At the r2SCAN+rVV10 level, Cs₂B₁₂Br₁₂ in R3̄, rhombohedral shows a B–B nearest-neighbor distance of 1.77 angstrom, a closest B–Br contact distance of 1.95 angstrom and a closest Cs–Br contact distance of 3.65 angstrom.